Compound; Space group; Method; Result
hexagonal NbLa3Sb5; No. 193; r2SCAN+rVV10; volume 27.6 Å³/atom
orthorhombic In11Ca3; No. 71; r2SCAN; "states at the Fermi level per eV per atom of its element (Ca 3d) 0.29; states at the Fermi level per eV per atom of its element (In 5s) 0.096; states at the Fermi level per eV per atom of its element (In 5p) 0.25"
Hf3Ti3Al2; Pmmm; r2SCAN; bulk modulus 104 GPa
C14H14Cl2CuN2O2; P-1; r2SCAN+rVV10; "hole mass (at 6° from b) 19 m_e; hole mass (at 10° from the normal to the ab plane) 42 m_e"
tetragonal SnRh3La2Ge4; No. 115; r2SCAN; "states at the Fermi level per eV per atom of its element (La 5d) 0.49; states at the Fermi level per eV per atom of its element (La 4f) 0.068; states at the Fermi level per eV per atom of its element (Rh 4d) 0.42; states at the Fermi level per eV per atom of its element (Sn 5s) 0.076; states at the Fermi level per eV per atom of its element (Sn 5p) 0.15; states at the Fermi level per eV per atom of its element (Ge 4s) 0.040"
LiTl2PdF6; I4/mmm; r2SCAN shifted to the HSE06 gap; "calculated onset above band gap 0.23 eV; onset of direct absorption at 10 per μm 2.85 eV; direct absorption at 589 nm 0.00 per μm; efficiency of an ideal solar cell 0.5 μm thick by direct absorption 11.5 %"
orthorhombic GaInLa2Te5; No. 36; r2SCAN+rVV10; "electrons per atom (filled shells, Ga 4s) 1.2; band centre from the Fermi level (filled shells, Ga 4s) -7.20 eV; electrons per atom (filled shells, Ga 4p) 1.8; electrons per atom (filled shells, Te 5s) 1.7; band centre from the Fermi level (filled shells, Te 5s) -11.64 eV; electrons per atom (filled shells, Te 5p) 4.4"
orthorhombic Bi2Pt3; No. 72; r2SCAN; "plasma frequency 3.70 eV; rms Fermi velocity 5.83 ×10⁵ m/s; resistivity times mean free path 23.6 ×10⁻¹⁶ Ω m²; lowest plasma frequency 3.13 eV; highest plasma frequency 4.49 eV; resistivity times mean free path along best axis 18.1 ×10⁻¹⁶ Ω m²"
C16H14O4; P-1; r2SCAN+rVV10; "nearest neighbours (H–O) 1.00 Å; nearest neighbours (C–H) 1.08 Å; nearest neighbours (C–O) 1.24 Å; nearest neighbours (C–C) 1.34 Å"
orthorhombic ZnPt2Ba2; No. 43; r2SCAN; "width of hyperbolic range 0.00 eV; mean interband ε2 from 800 to 2500 nm 32"
trigonal MoSrKF6; No. 163; r2SCAN+U; magnetisation 0.22 T
LiSiB; F-43m; r2SCAN; "energy above hull 38 meV/atom; cohesive energy 4.32 eV/atom; density 2.45 g/cm³"
Mo3S3Br; R-3; r2SCAN; "mean Bader charge (Mo) 1.02 e; mean Bader charge (S) -0.86 e; mean Bader charge (Br) -0.46 e"
Zr3PtC; Imma; r2SCAN; "states at the Fermi level per eV per atom of its element (Zr 4d) 0.47; states at the Fermi level per eV per atom of its element (Pt 5d) 0.13; states at the Fermi level per eV per atom of its element (C 2p) 0.038"
triclinic C10H14N8O2; No. 2; r2SCAN+rVV10 shifted to the HSE06 gap; "refractive index at long wavelengths 1.93; electronic permittivity 3.71; refractive index at 589 nm 2.14; birefringence at long wavelengths 0.726; birefringence at 589 nm 1.152; onset of direct absorption at 1 per μm 2.64 eV"
monoclinic C10H8Br4N2Pt; No. 7; r2SCAN+rVV10; "electron mass (at 9° from c) 4.5 m_e; electron mass (along b) 7.8 m_e; electron mass (at 9° from the normal to the bc plane) 16 m_e"
tetragonal ZnPd14Mg; No. 123; r2SCAN; "colour CIELAB (L*) 86; colour CIELAB (a*) 1; colour CIELAB (b*) 4; colour CIELAB (C*) 4"
monoclinic C7H6K3N3O4PbS3; No. 11; HSE06; calculated band gap 4.72 eV
rhombohedral HfYAs2; No. 166; r2SCAN; "unscreened plasma energy of free electrons 4.93 eV; least unscreened plasma energy over polarisations 4.76 eV; lowest plasmon 17.94 eV; sunlight absorbed by an opaque piece 55 %; daylight through a 10 nm film 43 %; width of hyperbolic range 0.00 eV"
monoclinic V2O11Se2; No. 15; r2SCAN; "elastic constant (C11) 112 GPa; elastic constant (C12) 41.4 GPa; elastic constant (C13) 13.2 GPa; elastic constant (C22) 90.0 GPa; elastic constant (C23) 16.6 GPa; elastic constant (C33) 40.4 GPa"
orthorhombic Zn6PdRh5; No. 65; r2SCAN; "colour CIELAB (L*) 77; colour CIELAB (a*) -1; colour CIELAB (b*) 0.00; colour CIELAB (C*) 1"
tetragonal CrGeSbO6; No. 102; r2SCAN+U; "largest spin moment within a sphere 2.42 μB; best other order less best altermagnet -0.9 meV per magnetic atom"
LaZnGe; I41md; r2SCAN; "quadrupole coupling size (Zn) 7.82 MHz; highest NQR line (Zn) 2.31 MHz; field gradient Vzz (Ge) -5.49 ×10²¹ V/m²; field gradient's asymmetry (Ge) 0.32; quadrupole coupling size (Ge) 26.0 MHz; highest NQR line (Ge) 4.30 MHz"
orthorhombic CuPtCa; No. 74; r2SCAN; calculated band gap 0.00 eV
AgSnGeS4; Imma; r2SCAN; bulk modulus 67 GPa
orthorhombic Ga3PtLa2; No. 25; r2SCAN; states at the Fermi level 0.81 per eV per atom
rhombohedral UPa6N12; No. 148; r2SCAN; "field gradient Vzz (Pa) 28.8 ×10²¹ V/m²; field gradient's asymmetry (Pa) 0.87; field gradient Vzz (U) 74.3 ×10²¹ V/m²; field gradient's asymmetry (U) 0.00"
tetragonal Zn5ZrLa4; No. 123; r2SCAN; states at the Fermi level 0.89 per eV per atom
orthorhombic Al6Mn; -; r2SCAN; "log moment slope with log volume 5.66; hydrostatic bulk modulus 91.0 GPa"
tetragonal AgRb4Cl6; No. 128; HSE06; calculated least direct gap 1.39 eV
orthorhombic CuNi3Ca4; No. 25; r2SCAN; "absorption of a small sphere in water (400 to 700 nm) 21 μm²/μm³; absorption of a small sphere in water (700 to 1350 nm) 7.4 μm²/μm³"
W5Si3-type Cr5Si3; -; r2SCAN; "permittivity at 633 nm (ε1) 4.3; permittivity at 633 nm (ε2) 25"